Computed values

Task: estimate the r²SCAN + dilute-defect thermodynamics result for Pd2Si (P-62m) (0.2 at.% excess Si) (remark: this method missed its lab check on diffusion in compounds; the crystal distorts easily, so it may depend on the cell).
Answer: effective activation energy at 300 °C of diffusion by the Pd vacancy, formation plus migration (in the basal plane) 1.54 eV and effective activation energy at 300 °C of diffusion by the Pd interstitial, formation plus migration (in the basal plane) 1.22 eV